DFT results

## ScPtZn2 in Pmmn, (001) surface
r2SCAN meta-GGA results
surface energy: 1.39 J/m^2

## LiCuTe in F-43m, (331) surface
r2SCAN+rVV10 results
surface energy: 0.72 J/m^2

## cubic CuAg3TeS (1 1 0) in I213, cubic
r2SCAN+rVV10 results
surface energy: 0.43 J/m^2

## Be5B12 in R3m, (21-31) surface
r2SCAN meta-GGA results
surface energy: 1.89 J/m^2

## rhombohedral bismuth nickelate (BiNiO3) in R3, rhombohedral, (0001)-oriented surface
r2SCAN meta-GGA results
remark: may be polar
surface energy: 1.01 J/m^2

## tetragonal Ga7Pd2Fe (2 1 1) in I4/mmm, tetragonal
r2SCAN meta-GGA results
surface energy: 0.98 J/m^2

## arsenopyrite-type FeAsTe (1 0 0), no spin
r2SCAN meta-GGA results
surface energy: 0.82 J/m^2

## orthorhombic LiMg2Fe3O10B2 (0 0 1) in Pbam, orthorhombic
r2SCAN+U results
remark: may be polar
surface energy: 1.38 J/m^2

## Li5MgMn2N3S in Pc, (100) surface
r2SCAN meta-GGA results
surface energy: 0.78 J/m^2

## hexagonal Fe3MnNb2 (11-22) in P63/mmc, hexagonal
r2SCAN meta-GGA results
surface energy: 2.57 J/m^2

## tetragonal Mn2TiC (0 0 1) in I4/mmm, tetragonal
r2SCAN meta-GGA results
surface energy: 1.77 J/m^2

## orthorhombic InNi2La2 (0 4 1) in Pbam, orthorhombic, no spin
r2SCAN meta-GGA results
surface energy: 0.91 J/m^2

## monoclinic MnCoZn4Ge3Te9 (1 0 -1) in Cm, monoclinic
r2SCAN meta-GGA results
surface energy: 0.33 J/m^2

## Cs3Ag3Bi2 in Cmce, (041) surface
r2SCAN meta-GGA results
remark: perhaps lowered by a distortion
surface energy: 0.27 J/m^2

## CoF2 in Pbcn, (111) surface
r2SCAN+rVV10 results
surface energy: 0.81 J/m^2

## ZnHf2O5 in Cc, (11-2) surface
r2SCAN meta-GGA results
surface energy: 1.14 J/m^2

## orthorhombic Hg2AuIrRh2Y2 (1 1 1) in Pmmm, orthorhombic
r2SCAN+rVV10 results
surface energy: 1.73 J/m^2

## MnPd4Ag in P4/mmm, (113) surface
GGA-PBEsol results
surface energy: 1.55 J/m^2

## Sc4FePd3Sb4 in P-43m, (110) surface
r2SCAN+rVV10 results
surface energy: 1.49 J/m^2

## tetragonal Sn4Ni4Ta3 (1 1 2) in I-42m, tetragonal, no spin
r2SCAN meta-GGA results
surface energy: 1.82 J/m^2

## MgHgZn2Te4 in I-4, (001) surface
r2SCAN+rVV10 results
surface energy: 0.54 J/m^2

## CuGa2AsSe2 in I-4m2, (001) surface
r2SCAN meta-GGA results
remark: may be polar
surface energy: 1.14 J/m^2

## Nb2Mn in P42/mnm, (101) surface
r2SCAN meta-GGA results
surface energy: 2.39 J/m^2

## orthorhombic cobalt bromide (CoBr2) in Pna21, orthorhombic, (0 1 2)-oriented surface
r2SCAN meta-GGA results
remark: perhaps lowered by a distortion
surface energy: 0.28 J/m^2

## CoPo2 in P-3m1, (0001) surface, no spin
r2SCAN+rVV10 results
surface energy: 0.33 J/m^2

## cubic Be2Fe (2 1 0) in Fd-3m, cubic
r2SCAN meta-GGA results
surface energy: 3.05 J/m^2

## tetragonal CaNaSb (1 1 1) in P4/nmm, tetragonal
r2SCAN meta-GGA results
surface energy: 0.48 J/m^2

## Be2ZnP2 in P-4m2, (112) surface
r2SCAN meta-GGA results
surface energy: 0.67 J/m^2

## rhombohedral Fe8NbZr2Sc (10-11) in R3m, rhombohedral
r2SCAN+rVV10 results
surface energy: 2.64 J/m^2

## triclinic Ti3Ca4Sr4Ge5O24 (1 -1 0) in P1, triclinic
r2SCAN meta-GGA results
surface energy: 1.25 J/m^2

## cubic GaCuNiSc (3 3 1) in F-43m, cubic, no spin
r2SCAN meta-GGA results
surface energy: 1.56 J/m^2

## orthorhombic Cs3SI (1 0 0) in Pnma, orthorhombic
r2SCAN meta-GGA results
surface energy: 0.16 J/m^2